Simulation summary

rhombohedral Sr2AgO2Cl (R-3m) | r²SCAN | electron DOS mass mde 0.74 m_e | electron effective density of states (Nc) at 300 K 1.6e+19 per cm³ | CB1–CB2 separation 1.65 eV | hole eff. mass 7.2 m_e | valence-band density-of-states effective mass 27 m_e | valence-band effective DOS at 300 K 3.4e+21 per cm³
NdNiB5O10 (P21/c) | r2SCAN+U | electron DOS mass mde 15 m_e | electron effective density of states (Nc) at 300 K 1.5e+21 per cm³ | energy offset of the next same-spin conduction band 0.00 eV | opposite-spin CB edge relative to the overall CB minimum 2.41 eV | hole eff. mass 10 m_e | valence-band density-of-states effective mass 9.2 m_e
cubic Fr2LiBiI6 (Fm-3m) | r2SCAN+rVV10 | electron DOS mass mde 1.0 m_e | electron effective density of states (Nc) at 300 K 2.6e+19 per cm³ | CB1–CB2 separation 1.13 eV | hole eff. mass 1.2 m_e | valence-band density-of-states effective mass 5.0 m_e | valence-band effective DOS at 300 K 2.8e+20 per cm³
Cs2KInBi2 (Ibam) | r2SCAN+rVV10 | electron DOS mass mde 0.12 m_e | electron effective density of states (Nc) at 300 K 1.1e+18 per cm³ | CB1–CB2 separation 0.57 eV | hole eff. mass 1.1 m_e | valence-band density-of-states effective mass 2.2 m_e | valence-band effective DOS at 300 K 8e+19 per cm³
triclinic (NH4)2Co(H2P2O7)2·2H2O (P-1) | r2SCAN+U+rVV10 | electron DOS mass mde 16 m_e | electron effective density of states (Nc) at 300 K 1.5e+21 per cm³ | energy offset of the next same-spin conduction band 0.83 eV | opposite-spin CB edge relative to the overall CB minimum 0.82 eV | valence-band density-of-states effective mass 13 m_e | valence-band effective DOS at 300 K 1.2e+21 per cm³
trigonal USnCl6 (P-31c) | r2SCAN+U | electron DOS mass mde 8.7 m_e | electron effective density of states (Nc) at 300 K 6.4e+20 per cm³ | energy offset of the next same-spin conduction band 0.00 eV | opposite-spin CB edge relative to the overall CB minimum 1.01 eV | hole eff. mass 1.3 m_e | valence-band density-of-states effective mass 0.88 m_e
triclinic C6H11N2O4P (P-1) | r2SCAN+rVV10 | electron DOS mass mde 7.0 m_e | electron effective density of states (Nc) at 300 K 4.6e+20 per cm³ | CB1–CB2 separation 0.05 eV | hole eff. mass 12 m_e | valence-band density-of-states effective mass 10 m_e | valence-band effective DOS at 300 K 8e+20 per cm³
NaTlNpTe3 (P21/m) | r2SCAN+rVV10 | electron DOS mass mde 9.9 m_e | electron effective density of states (Nc) at 300 K 7.8e+20 per cm³ | energy offset of the next same-spin conduction band 0.00 eV | hole eff. mass 1.2 m_e | valence-band density-of-states effective mass 2.0 m_e | valence-band effective DOS at 300 K 7.3e+19 per cm³
Bi2Cu2ZrO4S2 (I4/mmm) | r²SCAN | electron DOS mass mde 0.31 m_e | electron effective density of states (Nc) at 300 K 4.3e+18 per cm³ | CB1–CB2 separation 0.85 eV | hole eff. mass 1.0 m_e | valence-band density-of-states effective mass 3.1 m_e | valence-band effective DOS at 300 K 1.4e+20 per cm³
monoclinic BaCr2Nb2O11 (C2) | r2SCAN+U | electron DOS mass mde 8.4 m_e | electron effective density of states (Nc) at 300 K 6.1e+20 per cm³ | energy offset of the next same-spin conduction band 0.03 eV | hole eff. mass 12 m_e | valence-band density-of-states effective mass 14 m_e | valence-band effective DOS at 300 K 1.3e+21 per cm³
triclinic C14H15N3O4S (P-1) | r2SCAN+rVV10 | electron DOS mass mde 12 m_e | electron effective density of states (Nc) at 300 K 9.9e+20 per cm³ | CB1–CB2 separation 0.00 eV | hole eff. mass 30 m_e | valence-band density-of-states effective mass 13 m_e | valence-band effective DOS at 300 K 1.2e+21 per cm³
orthorhombic KNa2PtO2 (Pnnm) | r²SCAN | electron DOS mass mde 20 m_e | electron effective density of states (Nc) at 300 K 2.3e+21 per cm³ | energy offset of the next same-spin conduction band 1.64 eV | hole eff. mass 12 m_e | valence-band density-of-states effective mass 10 m_e | valence-band effective DOS at 300 K 8.2e+20 per cm³
tetragonal RbCaBr2Cl (P4/mbm) | r2SCAN+rVV10 | electron DOS mass mde 0.38 m_e | electron effective density of states (Nc) at 300 K 6e+18 per cm³ | CB1–CB2 separation 0.37 eV | hole eff. mass 2.6 m_e | valence-band density-of-states effective mass 5.0 m_e | valence-band effective DOS at 300 K 2.8e+20 per cm³
monoclinic CsRbCuF6 (C2) | r²SCAN | electron DOS mass mde 11 m_e | electron effective density of states (Nc) at 300 K 9e+20 per cm³ | opposite-spin CB edge relative to the overall CB minimum 0.56 eV | hole eff. mass 14 m_e | valence-band density-of-states effective mass 14 m_e | valence-band effective DOS at 300 K 1.3e+21 per cm³
Bi2NiHfO6 (P21/c) | r2SCAN+U | electron DOS mass mde 1.2 m_e | electron effective density of states (Nc) at 300 K 3.4e+19 per cm³ | energy offset of the next same-spin conduction band 0.01 eV | hole eff. mass 1.8 m_e | valence-band density-of-states effective mass 1.9 m_e | valence-band effective DOS at 300 K 6.8e+19 per cm³
trigonal KPrCr2O8 (P-3m1) | r²SCAN | electron DOS mass mde 4.8 m_e | electron effective density of states (Nc) at 300 K 2.6e+20 per cm³ | CB1–CB2 separation 0.00 eV | hole eff. mass 4.1 m_e | valence-band density-of-states effective mass 6.1 m_e | valence-band effective DOS at 300 K 3.8e+20 per cm³
tetragonal AgAlGeSe4 (I-4) | r2SCAN+rVV10 | electron DOS mass mde 1.5 m_e | electron effective density of states (Nc) at 300 K 4.5e+19 per cm³ | CB1–CB2 separation 1.04 eV | hole eff. mass 1.4 m_e | valence-band density-of-states effective mass 3.9 m_e | valence-band effective DOS at 300 K 1.9e+20 per cm³
orthorhombic BaCoN (Pnma) | r²SCAN | electron DOS mass mde 0.39 m_e | electron effective density of states (Nc) at 300 K 6e+18 per cm³ | energy offset of the next same-spin conduction band 0.29 eV | hole eff. mass 11 m_e | valence-band density-of-states effective mass 9.8 m_e | valence-band effective DOS at 300 K 7.7e+20 per cm³
triclinic C17H12MnNO4 (P-1) | r2SCAN+rVV10 | electron DOS mass mde 13 m_e | electron effective density of states (Nc) at 300 K 1.2e+21 per cm³ | CB1–CB2 separation 0.00 eV | hole eff. mass 38 m_e | valence-band density-of-states effective mass 13 m_e | valence-band effective DOS at 300 K 1.2e+21 per cm³
monoclinic K3AcNp2Se6 (C2/m) | r2SCAN+rVV10 | electron DOS mass mde 0.72 m_e | electron effective density of states (Nc) at 300 K 1.5e+19 per cm³ | energy offset of the next same-spin conduction band 0.14 eV | opposite-spin CB edge relative to the overall CB minimum 0.32 eV | hole eff. mass 1.9 m_e | valence-band density-of-states effective mass 1.1 m_e
monoclinic Sn2SiSe4 (Cm) | r2SCAN+rVV10 | electron DOS mass mde 0.94 m_e | electron effective density of states (Nc) at 300 K 2.3e+19 per cm³ | CB1–CB2 separation 0.40 eV | hole eff. mass 0.23 m_e | valence-band density-of-states effective mass 0.50 m_e | valence-band effective DOS at 300 K 8.8e+18 per cm³
orthorhombic Na3SF (Pnma) | r²SCAN | electron DOS mass mde 0.35 m_e | electron effective density of states (Nc) at 300 K 5.1e+18 per cm³ | CB1–CB2 separation 1.70 eV | hole eff. mass 1.8 m_e | valence-band density-of-states effective mass 6.3 m_e | valence-band effective DOS at 300 K 4e+20 per cm³
monoclinic Rb2HgMnBr6 (C2/m) | r2SCAN+U+rVV10 | electron DOS mass mde 0.36 m_e | electron effective density of states (Nc) at 300 K 5.4e+18 per cm³ | energy offset of the next same-spin conduction band 1.05 eV | hole eff. mass 0.61 m_e | valence-band density-of-states effective mass 1.3 m_e | valence-band effective DOS at 300 K 3.7e+19 per cm³
Na3CeSc3Se8 (R-3m) | r2SCAN+rVV10 | electron DOS mass mde 33 m_e | electron effective density of states (Nc) at 300 K 4.7e+21 per cm³ | CB1–CB2 separation 0.18 eV | hole eff. mass 1.0 m_e | valence-band density-of-states effective mass 2.4 m_e | valence-band effective DOS at 300 K 9.3e+19 per cm³
monoclinic In2Sn2S5 (C2/m) | r2SCAN+rVV10 | electron DOS mass mde 0.64 m_e | electron effective density of states (Nc) at 300 K 1.3e+19 per cm³ | CB1–CB2 separation 0.34 eV | hole eff. mass 0.88 m_e | valence-band density-of-states effective mass 1.3 m_e | valence-band effective DOS at 300 K 3.5e+19 per cm³
triclinic Co2FeV3(PO4)6 (P1) | r2SCAN+U | electron DOS mass mde 11 m_e | electron effective density of states (Nc) at 300 K 9e+20 per cm³ | energy offset of the next same-spin conduction band 0.01 eV | opposite-spin CB edge relative to the overall CB minimum 0.93 eV | hole eff. mass 13 m_e | valence-band density-of-states effective mass 7.1 m_e
orthorhombic CaSnO3 | r²SCAN | electron DOS mass mde 0.41 m_e | electron effective density of states (Nc) at 300 K 6.7e+18 per cm³ | CB1–CB2 separation 2.49 eV | hole eff. mass 3.9 m_e | valence-band density-of-states effective mass 6.4 m_e | valence-band effective DOS at 300 K 4.1e+20 per cm³
tetragonal AgMn2InTe4 (I-42m) | r2SCAN+rVV10 | electron DOS mass mde 0.74 m_e | electron effective density of states (Nc) at 300 K 1.6e+19 per cm³ | energy offset of the next same-spin conduction band 0.60 eV | hole eff. mass 1.6 m_e | valence-band density-of-states effective mass 4.1 m_e | valence-band effective DOS at 300 K 2.1e+20 per cm³
triclinic Cs3H2I3 (P-1) | r2SCAN+rVV10 | electron DOS mass mde 0.46 m_e | electron effective density of states (Nc) at 300 K 7.9e+18 per cm³ | CB1–CB2 separation 0.29 eV | hole eff. mass 2.5 m_e | valence-band density-of-states effective mass 6.4 m_e | valence-band effective DOS at 300 K 4.1e+20 per cm³
C8H6ClNO4 (P-1) | r2SCAN+rVV10 | electron DOS mass mde 6.1 m_e | electron effective density of states (Nc) at 300 K 3.8e+20 per cm³ | CB1–CB2 separation 0.07 eV | hole eff. mass 9.5 m_e | valence-band density-of-states effective mass 9.5 m_e | valence-band effective DOS at 300 K 7.3e+20 per cm³
Bi4O3(BO3)2 (P21/c) | r²SCAN | electron DOS mass mde 1.0 m_e | electron effective density of states (Nc) at 300 K 2.6e+19 per cm³ | CB1–CB2 separation 0.28 eV | hole eff. mass 5.5 m_e | valence-band density-of-states effective mass 4.4 m_e | valence-band effective DOS at 300 K 2.3e+20 per cm³
triclinic C10H24AlN3 (P-1) | r2SCAN+rVV10 | electron DOS mass mde 2.5 m_e | electron effective density of states (Nc) at 300 K 1e+20 per cm³ | CB1–CB2 separation 0.51 eV | hole eff. mass 11 m_e | valence-band density-of-states effective mass 7.0 m_e | valence-band effective DOS at 300 K 4.6e+20 per cm³